Simulation summary

| Crystal | Case | Functional | Nearest-neighbour C_ads–Ru_surf distance [Å] | Nearest-neighbour H_ads–Ru_surf distance [Å] | Maximum C–C bond distance in the adsorbate [Å] | Internal C-H bond length of the adsorbate [Å] |
|---|---|---|---|---|---|---|
| chd adsorbed on Ru(0001) precovered with 1.3 hfac per nm² | 1.59 nm² cell, chd: 1,3-cyclohexadiene, hfac: hexafluoroacetylacetonate | rev-vdW-DF2 | 2.18 | 1.87 | 1.53 | 1.16 |